First-principles data

At the r²SCAN+rVV10 level, Co3Mn5Si2 in I4_1md shows a volume of 12 Å³/atom.

At the DD-r²SCANH with spin-orbit coupling level, AlLa2LuO6 in R-3 shows an excess of the least direct gap over the band gap by DD-r2SCANH of 0.03 eV.

At the r²SCAN level, baria in P6_3/mmc shows a bulk modulus of 61 GPa. When BaO (Fm-3m) is measured, the bulk modulus is 74.06 GPa (298 K, isothermal).

According to r²SCAN, uranium rhodium germanide in P-62m has a formation energy of -0.7 eV/atom.